Simulation summary

- KGaF4 (I-4m2), (100) surface, 11.2 Å film: DFT-LDA (remark: doubtful: it includes the strain energy of another functional's geometry) surface energy σ 0.11 J/m²